DFT results

compound  symmetry  system  theory  remark  result
FLi2O2Rh  P-3m1  -  r2SCAN+D3(BJ)  -  electron band mass 1.35 mₑ
AlAsB2P2  Imm2  -0.5% biaxial strain in the (100) plane  PBEsol  without LO-TO splitting  highest phonon wavenumber at q = 0 (without LO–TO splitting) 709 cm-1